Simulation summary

[r²SCAN with spin–orbit coupling] Ag1 La1 Pb1 in P6₃mc, No. 186, electron transport (remark: The undoped crystal's own electrons and holes change the coefficient by 10 μV/K or more up to 10²¹ per cm³ at 300 K, up to 10²¹ at 600 K and up to 10²¹ at 900 K, and the second set's often at heavier doping and lower temperature too. Those values hang on the overlap, and on giving electrons and holes the same relaxation time. r2SCAN can close a real gap): Seebeck coefficient α for a doping density of 1e+18/cm³ at 900 K = -36 μV K⁻¹, Seebeck coefficient α for a doping density of 1e+19/cm³ at 900 K = -38 μV K⁻¹, Seebeck coefficient α for a doping density of 1e+20/cm³ at 900 K = -53 μV K⁻¹, Seebeck coefficient α for a doping density of 1e+21/cm³ at 900 K = -88 μV K⁻¹
[HSE06 with spin–orbit coupling] F1 O2 V1 in Pnma, No. 62, holes: Seebeck coefficient α for a doping density of 1e+18/cm³ at 900 K = 810 μV K⁻¹, Seebeck coefficient α for a doping density of 1e+19/cm³ at 900 K = 612 μV K⁻¹, Seebeck coefficient α for a doping density of 1e+20/cm³ at 900 K = 414 μV K⁻¹, Seebeck coefficient α for a doping density of 1e+21/cm³ at 900 K = 217 μV K⁻¹
[r²SCAN with spin–orbit coupling] PbTi(PO4)2 in C2/c, electrons: Seebeck coefficient α for a doping density of 1e+18/cm³ at 900 K = -806 μV K⁻¹, Seebeck coefficient α for a doping density of 1e+19/cm³ at 900 K = -607 μV K⁻¹, Seebeck coefficient α for a doping density of 1e+20/cm³ at 900 K = -408 μV K⁻¹, Seebeck coefficient α for a doping density of 1e+21/cm³ at 900 K = -209 μV K⁻¹
[HSE06 with spin–orbit coupling] Bi1 F3 in Pnma, No. 62, holes: Seebeck coefficient α for a doping density of 1e+18/cm³ at 900 K = 828 μV K⁻¹, Seebeck coefficient α for a doping density of 1e+19/cm³ at 900 K = 629 μV K⁻¹, Seebeck coefficient α for a doping density of 1e+20/cm³ at 900 K = 431 μV K⁻¹, Seebeck coefficient α for a doping density of 1e+21/cm³ at 900 K = 232 μV K⁻¹
[HSE06 with spin–orbit coupling] La1 O12 Y7 in C2/c, No. 15, holes: Seebeck coefficient α for a doping density of 1e+18/cm³ at 900 K = 831 μV K⁻¹, Seebeck coefficient α for a doping density of 1e+19/cm³ at 900 K = 632 μV K⁻¹, Seebeck coefficient α for a doping density of 1e+20/cm³ at 900 K = 434 μV K⁻¹, Seebeck coefficient α for a doping density of 1e+21/cm³ at 900 K = 235 μV K⁻¹
[r²SCAN with spin–orbit coupling] ZnV2O6 in P-1, electrons: Seebeck coefficient α for a doping density of 1e+18/cm³ at 900 K = -798 μV K⁻¹, Seebeck coefficient α for a doping density of 1e+19/cm³ at 900 K = -600 μV K⁻¹, Seebeck coefficient α for a doping density of 1e+20/cm³ at 900 K = -402 μV K⁻¹, Seebeck coefficient α for a doping density of 1e+21/cm³ at 900 K = -204 μV K⁻¹
[HSE06 with spin–orbit coupling] O14 Pt1 Si2 Sr8 in C2, No. 5, holes (remark: The holes are so heavy that they may hop rather than move in bands, which the calculation assumes): Seebeck coefficient α for a doping density of 1e+18/cm³ at 900 K = 744 μV K⁻¹, Seebeck coefficient α for a doping density of 1e+19/cm³ at 900 K = 545 μV K⁻¹, Seebeck coefficient α for a doping density of 1e+20/cm³ at 900 K = 345 μV K⁻¹, Seebeck coefficient α for a doping density of 1e+21/cm³ at 900 K = 132 μV K⁻¹
[HSE06 with spin–orbit coupling] K1 Na1 O1 in P4/nmm, No. 129, electron transport: Seebeck coefficient α for a doping density of 1e+18/cm³ at 900 K = -513 μV K⁻¹, Seebeck coefficient α for a doping density of 1e+19/cm³ at 900 K = -317 μV K⁻¹, Seebeck coefficient α for a doping density of 1e+20/cm³ at 900 K = -139 μV K⁻¹
[HSE06 with spin–orbit coupling] Ag1 Ga1 O8 S2 in C2/m, No. 12, holes (remark: The holes are so heavy that they may hop rather than move in bands, which the calculation assumes): Seebeck coefficient α for a doping density of 1e+18/cm³ at 900 K = 826 μV K⁻¹, Seebeck coefficient α for a doping density of 1e+19/cm³ at 900 K = 628 μV K⁻¹, Seebeck coefficient α for a doping density of 1e+20/cm³ at 900 K = 429 μV K⁻¹, Seebeck coefficient α for a doping density of 1e+21/cm³ at 900 K = 228 μV K⁻¹
[r²SCAN with spin–orbit coupling] BaAl4S7 in Pmn21, electrons: Seebeck coefficient α for a doping density of 1e+18/cm³ at 900 K = -625 μV K⁻¹, Seebeck coefficient α for a doping density of 1e+19/cm³ at 900 K = -428 μV K⁻¹, Seebeck coefficient α for a doping density of 1e+20/cm³ at 900 K = -244 μV K⁻¹, Seebeck coefficient α for a doping density of 1e+21/cm³ at 900 K = -106 μV K⁻¹
[r²SCAN with spin–orbit coupling] chalcopyrite MgSnAs₂ in I4̄2d, No. 122, holes (remark: The undoped crystal's own electrons and holes change the coefficient by 10 μV/K or more up to 10¹⁸ per cm³ at 900 K, and the second set's often at heavier doping and lower temperature too. Those values hang on the gap, and on giving electrons and holes the same relaxation time. r2SCAN usually makes a gap too narrow. HSE06 gives these bands a gap of 1.25 eV): Seebeck coefficient α for a doping density of 1e+18/cm³ at 900 K = 653 μV K⁻¹, Seebeck coefficient α for a doping density of 1e+19/cm³ at 900 K = 475 μV K⁻¹, Seebeck coefficient α for a doping density of 1e+20/cm³ at 900 K = 285 μV K⁻¹, Seebeck coefficient α for a doping density of 1e+21/cm³ at 900 K = 129 μV K⁻¹
[HSE06 with spin–orbit coupling] Ga1 Mg1 Y1 in P6̄2m, No. 189, electron transport: Seebeck coefficient α for a doping density of 1e+18/cm³ at 900 K = -28 μV K⁻¹, Seebeck coefficient α for a doping density of 1e+19/cm³ at 900 K = -28 μV K⁻¹, Seebeck coefficient α for a doping density of 1e+20/cm³ at 900 K = -32 μV K⁻¹, Seebeck coefficient α for a doping density of 1e+21/cm³ at 900 K = -52 μV K⁻¹
[r²SCAN with spin–orbit coupling] C3 Y4 in I4̄3d, No. 220, electron transport (remark: The undoped crystal's own electrons and holes change the coefficient by 10 μV/K or more up to 10¹⁸ per cm³ at 900 K, and the second set's often at heavier doping and lower temperature too. Those values hang on the gap, and on giving electrons and holes the same relaxation time. r2SCAN usually makes a gap too narrow. HSE06 gives these bands a gap of 1.13 eV): Seebeck coefficient α for a doping density of 1e+18/cm³ at 900 K = -233 μV K⁻¹, Seebeck coefficient α for a doping density of 1e+19/cm³ at 900 K = -426 μV K⁻¹, Seebeck coefficient α for a doping density of 1e+20/cm³ at 900 K = -247 μV K⁻¹, Seebeck coefficient α for a doping density of 1e+21/cm³ at 900 K = -111 μV K⁻¹
[HSE06 with spin–orbit coupling] Nb1 O6 Sn1 Ta1 in Cm, No. 8, holes: Seebeck coefficient α for a doping density of 1e+18/cm³ at 900 K = 790 μV K⁻¹, Seebeck coefficient α for a doping density of 1e+19/cm³ at 900 K = 592 μV K⁻¹, Seebeck coefficient α for a doping density of 1e+20/cm³ at 900 K = 393 μV K⁻¹, Seebeck coefficient α for a doping density of 1e+21/cm³ at 900 K = 197 μV K⁻¹
[r²SCAN with spin–orbit coupling] O3 W1 in Im3̄, No. 204, holes (remark: The undoped crystal's own electrons and holes change the coefficient by 10 μV/K or more up to 10¹⁹ per cm³ at 900 K, and the second set's often at heavier doping and lower temperature too. Those values, of which some even have their sign reversed, hang on the gap, and on giving electrons and holes the same relaxation time. r2SCAN usually makes a gap too narrow. HSE06 gives these bands a gap of 1.89 eV): Seebeck coefficient α for a doping density of 1e+18/cm³ at 900 K = -236 μV K⁻¹, Seebeck coefficient α for a doping density of 1e+19/cm³ at 900 K = 654 μV K⁻¹, Seebeck coefficient α for a doping density of 1e+20/cm³ at 900 K = 506 μV K⁻¹, Seebeck coefficient α for a doping density of 1e+21/cm³ at 900 K = 308 μV K⁻¹
[HSE06 with spin–orbit coupling] Ba3 O4 Sn1 in Pmn2₁, No. 31, holes: Seebeck coefficient α for a doping density of 1e+18/cm³ at 900 K = 682 μV K⁻¹, Seebeck coefficient α for a doping density of 1e+19/cm³ at 900 K = 484 μV K⁻¹, Seebeck coefficient α for a doping density of 1e+20/cm³ at 900 K = 290 μV K⁻¹, Seebeck coefficient α for a doping density of 1e+21/cm³ at 900 K = 121 μV K⁻¹